Formula  Space group  Case  Theory  Remark  Result
ScVB$_{2}$O$_{6}$  R$\bar{3}$  -  DFT (r2SCAN)  -  m$_{e}$* 5.20 mₑ
PbHg$_{3}$Te$_{4}$  I$\bar{4}$2m  -  DFT (LDA)  doubtful: the gap is so narrow that the bands may be inverted  harmonic average of the effective mass of holes over crystal directions 0.637 mₑ
AuAlSe2  R-3m  -  PET-OMAD-S (machine-learned potential)  -  Hill-averaged shear modulus G$_{H}$ 29.87 GPa; Hill Young's modulus E$_{H}$ 77.65 GPa; ν$_{H}$ 0.300
B$_{6}$NP$_{5}$  Pmm2  -  DFT-PBEsol  -  incompressibility 183 GPa
PbI$_{2}$  -  2D sheet, isotropic in-plane strain of -0.5%  DFT (r2SCAN)  -  ionization potential 6.67 eV
C6H4N2O4  P21/c  at 3 GPa  PBEsol+D3  -  calculated direct band gap 2.287 eV
Sc$_{3}$CAs  Cmcm  -  PET-OMat-S (machine-learned potential)  without LO-TO splitting  highest Γ-point phonon frequency 515 1/cm
TaTi$_{4}$S$_{7}$Se$_{3}$  P3m1  -  r2SCAN+D3(BJ)  -  D$_{calc}$ 4.649 g/cm3; nearest-neighbor distance averaged over all atoms 2.450 Å; unit cell dimension a 3.431 Å; c 29.22 Å; mean Ti-site bond distance (CN = 6) 2.449 Å
LaPtAu$_{2}$  C2/c  -  hybrid DFT (HSE06)  -  calculated band gap E$_{g}$ 0.00 eV
K$_{3}$Mg$_{2}$F$_{7}$  I4/mmm  -  TM  -  m$_{e}$* 0.61 mₑ
Bi$_{3}$GaS$_{3}$Te$_{3}$  Pm  (001) biaxial strain, ε = +1.2%  r2SCAN+rVV10  -  maximum first-shell bond length around tellurium 3.062 Å; strain perpendicular to the (001) plane -1.477 %
TaNb$_{6}$WC$_{4}$  P3m1  (0001) biaxial strain, ε = +0.5%  DFT-PBEsol  -  cell volume per atom 13.7 Å³ per atom
Rb$_{2}$K$_{2}$ZnP$_{2}$  R$\bar{3}$m  -  M06-2X  -  calculated direct band gap 3.113 eV
RbBrCl$_{2}$  R$\bar{3}$m  (0001) biaxial strain, ε = +1%  DFT-PBEsol  -  m$_{e}$* 0.96 mₑ
CrCo$_{7}$  P4/mmm  (001) biaxial strain, ε = -1.5%  DFT (r2SCAN)  -  near-Fermi-level density of states (DOS, window half-width ≈ 0.2 eV) 0.891 states/eV per atom; DOS spin polarization near E$_{F}$ 3.57 %; maximum atom-resolved spin moment 2.486 μB
TiPtPb  F-43m  -  DFT-PBEsol  -  incompressibility 137 GPa
C$_{18}$H$_{14}$O$_{2}$Se$_{2}$  P$\bar{1}$  -  HSE06+D3(BJ)  doubtful: it includes the strain energy of another functional's geometry  ΔH$_{f}$ 0.00 eV per atom
Bi  Pnma  P = 4 GPa  DFT (r2SCAN)  -  average band velocity magnitude at E$_{F}$ 7.076 10⁵ m/s
Y5CoAu4  P4/mmm  -  PET-OMat-S (machine-learned potential)  without LO-TO splitting  highest Γ-point phonon frequency 181 1/cm
BaCu$_{2}$O$_{2}$  I4$_{1}$/amd  (110) biaxial strain, ε = -3%  DFT (r2SCAN)  doubtful: two programs disagree under PBEsol  strain energy E$_{s}$ 10.46 meV atom⁻¹
KNaPH  P3m1  +3% uniaxial strain along [11-20]  HSEsol  -  m$_{e}$* 0.28 mₑ
HfFeBC  P4/nmm  -  hybrid DFT (HSE06)  not the ground state  magnetic moment 0.43 μ_B/atom
Zn$_{7}$CuO$_{8}$  P4/mmm  (110) biaxial strain, ε = -1%  DFT (r2SCAN)  -  calculated band gap E$_{g}$ 0.00 eV
MgPd$_{5}$AlGa  I4mm  -  MS0  -  near-Fermi-level density of states (DOS, window half-width ≈ 0.2 eV) 0.334 states/eV per atom
ScIn$_{3}$C$_{3}$  P6$_{3}$/mmc  -  PET-OMat-S (machine-learned potential)  without LO-TO splitting  highest Γ-point phonon frequency 597 1/cm
Pb2TiO4  I4/mmm  at 12 GPa  DFT (LDA)  -  calculated band gap E$_{g}$ 1.11 eV
MgCd2ZnTe4  Pmm2  -  AM05  -  m$_{e}$* 0.10 mₑ
Hf$_{2}$NiSi$_{2}$  C2/m  -  PET-OMat-S (machine-learned potential)  without LO-TO splitting  highest Γ-point phonon frequency 427 1/cm
In$_{3}$Ga$_{5}$Se$_{5}$S$_{3}$  P3m1  (0001) biaxial strain, ε = +0.75%  HSE06+D3(BJ)  -  calculated direct band gap 1.504 eV
AlCl₃  R3̄, no. 148  in the CoCl₃ lattice  rev-vdW-DF2  -  calculated direct band gap 5.348 eV
Ti$_{6}$NiAl  Pm$\bar{3}$  (001) biaxial strain, ε = -1%  hybrid DFT (HSE06)  -  cell volume per atom 15.5 Å³ per atom
YIrAl  P$\bar{6}$2m  -  optPBE-vdW  -  near-Fermi-level density of states (DOS, window half-width ≈ 0.2 eV) 0.725 states/eV per atom